Simulation summary

With rVV10, we obtain for Ge-site Ga (next to 3 Hf and 6 Rh) in HfRhGe (P31m, No. 157) (1 in 9) (remark: doubtful: it includes the strain energy of another functional's geometry) a substitution energy of -0.16 eV.

With DFT (PBEsol), we obtain for Te-site Cl in Cu2HgGeSe2Te2 (C2, No. 5) (1 in 8) a substitution energy of -0.12 eV.